formula & system & method & remark & height of P above the clean surface's top atoms [Å] & distance from P to the nearest Si [Å] & distance from P to the nearest Ti [Å] & Bader charge of P [e] \\
\hline
the transition state for diffusion of P into the Si-terminated C49-TiSi2(021) surface & axes a < c < b, 1.2 P atoms/nm², between its most stable site up to 2.37 Å deep and that 2.37 to 4.73 Å deep & rev-vdW-DF2 & the real surface would probably be partly covered by its own adatoms; the saddle leads to a state with a displaced host atom & -5.70 & 2.12 & 2.21 & -1.75 \\